* ordered In₀.₀₆₂₅Ga₀.₈₇₅Al₀.₀₆₂₅ (space group Amm2): r2SCAN meta-GGA permittivity at 633 nm (ε1) -60, permittivity at 633 nm (ε2) 18
* YHfNi₂As₂ (space group P6₃/mmc): r2SCAN meta-GGA permittivity at 633 nm (ε1) 9.9, permittivity at 633 nm (ε2) 13